Computed values

amorphous In-Ga-O with In:Ga = 1:1, In atom (bonded to 6 O at 2.10 to 2.28 Å), defect-free, melt-quenched sample 1 by LAK on r2SCAN geometries (remark: such values missed their lab check, which had only other elements; a learned potential made the glass) => ¹¹⁵In nuclear quadrupole coupling constant (C_Q) 103 MHz
alpha-quartz silicon(IV) oxide [No. 154], H_i-H_i, charge 0, C2 symmetry, local vibrational mode: the only one, mainly a stretch of H-H by HSE06 at r2SCAN's lattice => harmonic frequency ω 4516 cm⁻¹